Formula, Space group, Theory, Remark, Result
Ge₄Te₃Se, R3m, r2SCAN meta-GGA, -, hole Fröhlich coupling constant 0.13; Frohlich parameter (electron) 0.27
InGeTe3, P-31m, r2SCAN meta-GGA, -, hole Fröhlich coupling constant 0.60; Frohlich parameter (electron) 0.52
Sn₃TiO₈, Immm, r2SCAN meta-GGA, -, hole Fröhlich coupling constant 2.7; Frohlich parameter (electron) 2.6
Al2GeSe, I-42d, r2SCAN meta-GGA, -, hole Fröhlich coupling constant 0.41; Frohlich parameter (electron) 0.33
beta-iron disilicide, -, r2SCAN meta-GGA, -, hole Fröhlich coupling constant 0.18; Frohlich parameter (electron) 0.81
rocksalt yttrium(III) nitride, -, r2SCAN meta-GGA, -, hole Fröhlich coupling constant 0.91; Frohlich parameter (electron) 0.64
InAgTeSe, Cc, r2SCAN meta-GGA, -, hole Fröhlich coupling constant 0.34; Frohlich parameter (electron) 0.16
thortveitite-type YPS, -, r2SCAN meta-GGA, -, hole Fröhlich coupling constant 5.5; Frohlich parameter (electron) 2.2
lithium niobite (LiNbO₂), P6₃/mmc, r2SCAN meta-GGA, -, hole Fröhlich coupling constant 0.80; Frohlich parameter (electron) 1.5
NbLi₇O₆, R3, r2SCAN meta-GGA, -, hole Fröhlich coupling constant 4.4; Frohlich parameter (electron) 5.9
CdMgSe₂, P4̄m2, r2SCAN meta-GGA, -, hole Fröhlich coupling constant 1.3; Frohlich parameter (electron) 0.61
MgCd3Te4, Amm2, r2SCAN meta-GGA, -, hole Fröhlich coupling constant 0.82; Frohlich parameter (electron) 0.38
lithium nitridotungstate (Li₆WN₄), P4₂/nmc, r2SCAN meta-GGA, -, hole Fröhlich coupling constant 2.0; Frohlich parameter (electron) 2.0
MgZn2Te3, Cc, r2SCAN meta-GGA, -, hole Fröhlich coupling constant 0.68; Frohlich parameter (electron) 0.34
CoAs2, P21/c, r2SCAN meta-GGA, "By 300 K the gap moves by over half of itself, which is too much for a theory of second order", hole Fröhlich coupling constant 0.13; Frohlich parameter (electron) 0.19
wolframite-type gallium orthoniobate, -, r2SCAN meta-GGA, -, hole Fröhlich coupling constant 3.5; Frohlich parameter (electron) 2.4
CdCu₂GeTeS₃, Cm, r2SCAN meta-GGA, -, hole Fröhlich coupling constant 0.45; Frohlich parameter (electron) 0.19
Ag2GaAlO4, P-3m1, r2SCAN meta-GGA, -, Frohlich parameter (electron) 0.85
Zn₈TeSe₇, F4̄3m, r2SCAN meta-GGA, -, hole Fröhlich coupling constant 0.81; Frohlich parameter (electron) 0.37
wolframite indium orthotantalate, P2/c, r2SCAN meta-GGA, -, hole Fröhlich coupling constant 3.3; Frohlich parameter (electron) 2.4
wurtzite cadmium(II) telluride, -, r2SCAN meta-GGA, -, hole Fröhlich coupling constant 0.76; Frohlich parameter (electron) 0.31
stannite InZn₂CuS₄, I4̄2m, r2SCAN meta-GGA, -, hole Fröhlich coupling constant 0.87; Frohlich parameter (electron) 0.37
CuPt-ordered AlGaAs₂, -, r2SCAN meta-GGA, -, hole Fröhlich coupling constant 0.22; Frohlich parameter (electron) 0.097
ZnCa₂N₂, I4/mmm, r2SCAN meta-GGA, -, hole Fröhlich coupling constant 1.7; Frohlich parameter (electron) 2.1
Mg₆SeS₅, C2/m, r2SCAN meta-GGA, -, hole Fröhlich coupling constant 2.5; Frohlich parameter (electron) 1.3
Cd₄MgO₅, I4̄, r2SCAN meta-GGA, -, hole Fröhlich coupling constant 2.1; Frohlich parameter (electron) 0.56
BaGeO3, P212121, r2SCAN meta-GGA, -, hole Fröhlich coupling constant 11; Frohlich parameter (electron) 3.0
SrMg₂P₂O₈, P3̄, r2SCAN meta-GGA, -, hole Fröhlich coupling constant 14; Frohlich parameter (electron) 3.6
Cd₄TeSe₃, Pmm2, r2SCAN meta-GGA, -, hole Fröhlich coupling constant 0.85; Frohlich parameter (electron) 0.34
wurtzite CdSe, P63mc, r2SCAN meta-GGA, -, hole Fröhlich coupling constant 1.1; Frohlich parameter (electron) 0.39
AlZn₂AgS₄, I4̄2m, r2SCAN meta-GGA, -, hole Fröhlich coupling constant 1.3; Frohlich parameter (electron) 0.55
BiSiTe₃, P3̄1m, r2SCAN meta-GGA, -, hole Fröhlich coupling constant 1.0; Frohlich parameter (electron) 0.53